When NiAs-type PtSn (+1.5% (0001) biaxial strain, out-of-plane dimension fixed) is calculated with PET-OMat-S (machine-learned potential), the energy relative to the unstrained cell is 7.700 meV/atom and the mean in-plane stress, positive in tension is 3.643 GPa.
When Br2 Ca1 Cd1 (space group R-3m, #166) is calculated with MS-PBEl (remark: doubtful: it relaxed to a cell whose proportions differ from the given one's by over 8%), the volume is 50.7 Å³ per atom.
When BaMoSe4 (space group I41/a) is calculated with HSE06, the theoretical band gap is 1.19 eV.
When TiGe3Te8 (space group P2) is calculated with MACE-MPA-0 (machine-learned potential), the bulk modulus is 32 GPa.
We ran HSE12s+SOC on Pt3Rh (space group Pm-3m) (at 2 GPa) (remark: without LO-TO splitting) and found that its top optical phonon is 213 cm⁻¹.
When B1 Se1 Ti1 Zr1 (space group R3m, #160) is calculated with r2SCAN, the resistivity from phonons at 300 K (in the basal plane) is 30.82 μΩ cm, the resistivity from phonons at 300 K (along c) is 116.0 μΩ cm, the electron-phonon coupling constant λ is 0.417 and the electrons' mean free path at 300 K is 4.166 nm.
We ran LDA on Hg1 Mg1 S4 Zn2 (space group R3m, #160) (+1.2% (0001) biaxial strain) and found that its energy relative to the unstrained cell is 2.306 meV/atom and its mean in-plane stress, positive in tension is 1.456 GPa.
When In5AlN5As (space group P3m1) is calculated with PBEsol, the volume is 16.2 Å³ per atom.